[MACE-MPA-0 (machine-learned potential)] manganese iridium oxide MnIrO3 (R-3) (remark: not the ground state): lowest zone-centre optic mode frequency (negative when imaginary) = 120.8 cm^-1
[PET-OMat-S (machine-learned potential)] ordered PbSnS0.5Se1.5 (Pmm2), uniaxially strained by +1.5% along [010], zero transverse strain: lowest zone-centre optic mode frequency (negative when imaginary) = -98.07 cm^-1